First-principles data

When TiC (P63/mmc) is calculated with rSCAN, the density of electronic states g(E) within roughly 0.2 eV on either side of the Fermi level is 0.239 states/eV per atom and the average electron speed at the Fermi level is 4.502 10⁵ m/s.

We ran OFR2 on Cd2Y3 (P4/mmm) (at p = 6 GPa) and found that its density of electronic states g(E) within roughly 0.2 eV on either side of the Fermi level is 1.167 states/eV per atom.

We ran r2SCAN+rVV10 on Ba2TiSnS6 (P4mm) ((001) biaxial strain, ε_∥ = -2.4%, ε_⊥ = 0) and found that its density of electronic states g(E) within roughly 0.2 eV on either side of the Fermi level is 0.185 states/eV per atom.

When V6NO (R-3) is calculated with r2SCAN+rVV10, the density of electronic states g(E) within roughly 0.2 eV on either side of the Fermi level is 0.793 states/eV per atom.

When Mn2Co3NiAu2N (Fmm2) ((001) in-plane biaxial strain of -1.5%) is calculated with r2SCAN+rVV10, the density of electronic states g(E) within roughly 0.2 eV on either side of the Fermi level is 0.548 states/eV per atom, the DOS spin polarization near E_F is -24.66 % and the maximum local spin moment is 3.317 Bohr magnetons.

We ran DFT (LDA) on IrPdSi (P4/nmm) (on the lattice of IrNiSi) and found that its density of electronic states g(E) within roughly 0.2 eV on either side of the Fermi level is 0.553 states/eV per atom.

We ran DFT-HSE06 on Fe7Ge (Fm-3m) (with the lattice vectors of Ni7Ge) and found that its density of electronic states g(E) within roughly 0.2 eV on either side of the Fermi level is 0.378 states/eV per atom, its DOS spin polarization near E_F is -48.46 % and its maximum local spin moment is 3.027 Bohr magnetons.

When HfTi3N2 (P4mm) (uniaxial strain ∥ [001]: +1.5%) is calculated with DFT-PBEsol, the density of electronic states g(E) within roughly 0.2 eV on either side of the Fermi level is 0.482 states/eV per atom, the strain energy per atom is 2.074 meV per atom and the uniaxial tensile stress (negative in compression) is 3.377 GPa.

When ZnSn4Se5 (R-3m) is calculated with DFT-r2SCAN, the density of electronic states g(E) within roughly 0.2 eV on either side of the Fermi level is 0.043 states/eV per atom.

When YbRuIn2 (Cmcm) is calculated with DFT-PBEsol, the density of electronic states g(E) within roughly 0.2 eV on either side of the Fermi level is 1.929 states/eV per atom.

We ran DFT-PBEsol on FePt2Ni3 (Pmmm) (at p = 4 GPa) and found that its density of electronic states g(E) within roughly 0.2 eV on either side of the Fermi level is 1.134 states/eV per atom, its DOS spin polarization near E_F is -45.89 % and its maximum local spin moment is 2.793 Bohr magnetons.

When B2 TaRu (Pm-3m) (at 4.5 GPa) is calculated with DFT (LDA), the density of electronic states g(E) within roughly 0.2 eV on either side of the Fermi level is 1.458 states/eV per atom and the average electron speed at the Fermi level is 3.683 10⁵ m/s.

We ran DFT-PBEsol on Pt3Co3Al2 (Pmmm) and found that its density of electronic states g(E) within roughly 0.2 eV on either side of the Fermi level is 1.031 states/eV per atom, its DOS spin polarization near E_F is -72.45 %, its G_VRH is 88.39 GPa, its Hill-averaged Young's modulus is 234.0 GPa, its maximum local spin moment is 1.502 Bohr magnetons and its Hill-averaged Poisson ratio is 0.324.

We ran mBEEF on A15 Cr3Ge (uniaxial strain ∥ [111]: +1%) and found that its density of electronic states g(E) within roughly 0.2 eV on either side of the Fermi level is 0.706 states/eV per atom, its strain energy per atom is 1.101 meV per atom and its uniaxial tensile stress (negative in compression) is 3.274 GPa.

We ran MS2 on D019 Ti3In (P63/mmc) ((0001) in-plane biaxial strain of +1%) and found that its density of electronic states g(E) within roughly 0.2 eV on either side of the Fermi level is 0.901 states/eV per atom.

We ran TPSS on δ-Ni2Al3 and found that its density of electronic states g(E) within roughly 0.2 eV on either side of the Fermi level is 0.265 states/eV per atom.

When L12 UIr3 is calculated with r2SCAN+SOC, the density of electronic states g(E) within roughly 0.2 eV on either side of the Fermi level is 1.194 states/eV per atom.

When Sc4BAs2 (I4/mmm) is calculated with revTPSS, the density of electronic states g(E) within roughly 0.2 eV on either side of the Fermi level is 0.624 states/eV per atom.

We ran rSCAN on Zr2GePTe2 (P-4m2) and found that its density of electronic states g(E) within roughly 0.2 eV on either side of the Fermi level is 0.235 states/eV per atom.

When Zn7Al (Fm-3m) is calculated with DFT-HSE06, the density of electronic states g(E) within roughly 0.2 eV on either side of the Fermi level is 0.313 states/eV per atom.

We ran PBEsol+SOC on V2Ru3Ir3 (R-3m) (under +5.4% shear between [0001] and [11-20]) and found that its density of electronic states g(E) within roughly 0.2 eV on either side of the Fermi level is 0.783 states/eV per atom.

When CdTiGa2 (P4/mmm) is calculated with WC, the density of electronic states g(E) within roughly 0.2 eV on either side of the Fermi level is 0.349 states/eV per atom, the average electron speed at the Fermi level is 6.091 10⁵ m/s, the G_VRH is 55.57 GPa, the Hill-averaged Young's modulus is 141.9 GPa, the stiffness matrix element C11 is 171.3 GPa and the stiffness matrix element C12 is 72.38 GPa.

We ran DFT-PBEsol on Fe7Pt (Pmmm) and found that its density of electronic states g(E) within roughly 0.2 eV on either side of the Fermi level is 0.838 states/eV per atom, its DOS spin polarization near E_F is -6.05 %, its maximum local spin moment is 2.708 Bohr magnetons, its spin-orbit-induced magnetic anisotropy energy (positive for an easy axis) is 0.011 meV per atom, its MCA energy density (+ easy axis, − easy plane) is 0.152 MJ/m³ and its local orbital moment on the most magnetic species is 0.054 Bohr magnetons.

When BaPtCdGa2 (I-4m2) (uniaxial strain ∥ [110]: -0.75%) is calculated with DFT (LDA), the density of electronic states g(E) within roughly 0.2 eV on either side of the Fermi level is 0.642 states/eV per atom.